Computed values

1. Tl2La2Ti3O10 in C2/m: r2SCAN theoretical density 6.96 g cm⁻³, crystal binding energy relative to isolated atoms 6.28 eV/atom